Simulation summary

formula, space group, functional, result
monoclinic lanthanum tantalate (LaTaO4), "P2/c, No. 13", DFT (r2SCAN), Ta NQCC (absolute value) 2010 MHz; frequency of the uppermost Ta NQR line 428 MHz
rhombohedral Ba3V(BO3)3, "R-3, No. 148", r2SCAN+U, B NQCC (absolute value) 2.64 MHz; frequency of the uppermost B NQR line 1.33 MHz